## scheelite-type PbWO4 [I41/a]
HSE06 with spin-orbit coupling where it matters, at 300 K results
density of states effective mass for electrons m_de with the HSE06 hybrid functional: 3.96 m_e

## TlIn₂I₃ [Cmcm, No. 63]
r2SCAN+rVV10 results
net magnetization: 0.00 μB/atom

## La₃NdGa₄O₁₂ [Pm, No. 6]
HSE06 results
remark: without spin-orbit coupling
HSE06 conduction-band complexity factor: 1
HSE06 electron effective mass along the lightest direction: 0.39 m_e
effective mass m* of electrons along the axis of largest mass from the HSE06 hybrid functional: 0.56 m_e
HSE06 minimum direct CB1–CB2 splitting near the CBM: 0.78 eV
assured HSE06 conduction-band complexity factor: 1
assured electron DOS mass m_de calculated with the HSE06 hybrid functional: 0.47 m_e

## NaSr5Tl6 [Immm]
r2SCAN results
ρ: 7.20 g/cm³
decomposition energy (negative if stable): 12 meV/atom
cohesion energy: 2.33 eV/atom
DOS(E_F): 0.50 per eV per atom

## MnPS3 [C2/m], neutral Mn vacancy
r2SCAN+rVV10 results
M_tot(with vacancy) − M_tot(pristine): 3.05 μ_B

## In2SbAs [P-4m2], Mg on In's site
the study of a defect (r2SCAN+rVV10, against HSE06's band edges) results
ΔH_f of the defect at E_F = E_VBM + E_g/2 in its most favorable growth limit: 0.71 eV

## ferberite (FeWO₄), (0 1 0) surface, on: cation
r2SCAN+U results
CO adsorption energy at a metal or metalloid cation site: -0.48 eV
H₂O adsorption energy at a metal or metalloid cation site: -0.88 eV
E_ads(CO) − E_ads(H₂O) on a metal or metalloid ion: 0.40 eV

## BaNd2S4 [Pnma], (101) surface
r2SCAN results
surface energy γ: 0.66 J m⁻²